(010) monoclinic O<sub>15</sub>Sr<sub>3</sub>Ta<sub>4</sub>Ti surface [Pc, No. 7]
functional: r²SCAN
remark: may be polar
surface energy: 1.38 J/m²

(100) orthorhombic Cu<sub>2</sub>Ga<sub>5</sub>La surface [Immm, No. 71]
functional: r²SCAN
surface energy: 0.90 J/m²